Calculated properties

Q: What does ωB97X-D3(BJ) give for gaseous PtO⁻ (doublet, anion of: platinum monoxide)?
A: The energy of zero-point vibrations is 0.051 eV and the harmonic wave number ν̃_harm is 819 cm-1.

Q: What does r²SCAN-D4//ωB97X-D3(BJ) give for the gas-phase dissociation RuCp(CO)2 → RuCp(CO) + CO (remark: not checked against measurements)?
A: The bond dissociation energy at 0 K is 2.60 eV.